* TiSnO4 in I-4m2: r²SCAN excess enthalpy over a mechanical mixture of I41/amd TiO2 and I41/amd SnO2 37.92 meV atom⁻¹